Q: What does crystal optics for second-harmonic generation (r2SCAN+rVV10's bands, shifted to HSE06's gap) give for Ga₁₉P₇Se₁₃ in Cm, #8 (wavelength: 2090)?
A: The optical anisotropy Δn (2090 nm) is 0.097 and the shortest wavelength generated by phase-matched frequency doubling is 1067 nm.